Simulation summary

Q: What does PBEsol ΔSCF on r2SCAN+rVV10 geometries give for a surface Hf atom (bonded to 6 O, and to N of the adsorbate; 0.9 Å below the adsorbate-free surface's top heavy atom) beside the adsorbed product of the step SiH2(NEt2)2 → SiH2(NEt2)* + NEt2* on clean monoclinic HfO2(-111) slab (areal coverage of 0.76 per square nanometer) (remark: its lab check passed, but had no case like this; the product may have lower forms; less sure for a transition metal in a compound)?
A: The core-level Hf 4f7/2 binding-energy shift (relative to the substrate's own line) is 0.29 eV.